Calculated properties

Crystal & Case & Method & Remark & Result \\
\hline
lone Ag atom adsorbed on H-covered Si(100)-2×1 (two H per dimer, one on each Si atom) & - & rev-vdW-DF2 & the same calculation in r2SCAN+rVV10 missed its lab check on barriers; it lies within the top layers, so is no ordinary adatom & lowest hopping diffusion barrier 0.086 eV; adatom migration barrier for hopping in the second most favourable direction 0.646 eV \\
gaseous SiMe3(Me-amd)⁺ & doublet, cation of: (N,N'-dimethylacetamidinato)trimethylsilane & ωB97X-D3(BJ) & - & zero-point energy 6.627 eV \\
non-crystalline Ga-Zn oxide of metal composition Ga:Zn = 5:1 & Ga atom (neighbours O at 1.83, 1.84 and 1.92 Å; H at 1.55 Å; nearest metal Ga at 3.03 Å; 1.55 Å from the defect) at an O vacancy holding one H (charge 0; as H on metal; the missing O was bonded to 3 Ga; nearest metals Ga at 1.9 Å, Ga at 1.9 Å, Ga at 2.0 Å, Ga at 3.6 Å and Zn at 3.7 Å) & HSE06 on r2SCAN geometries & not checked against measurements; a learned potential made the glass; this method's Ga and In couplings were 30 to 70% too small in two measured radicals; the isotropic part lacks core polarization; this form is never the stable one in HSE06 & ⁶⁹Ga isotropic hyperfine coupling constant 195 MHz; smallest-magnitude principal component of the ⁶⁹Ga HFC tensor 183 MHz; principal ⁶⁹Ga HFCC (middle in magnitude) 185 MHz; ⁶⁹Ga HFC tensor principal value of greatest magnitude 218 MHz \\
adsorbed CH3 on Rh(211) & - & rev-vdW-DF2 & this method missed its lab check on binding energies & ΔG_ads (harmonic approximation, 200 °C, 10 Pa) -1.23 eV; ΔG_ads (harmonic approximation, 300 °C, 10 Pa) -0.99 eV; ΔG_ads (harmonic approximation, 400 °C, 10 Pa) -0.76 eV \\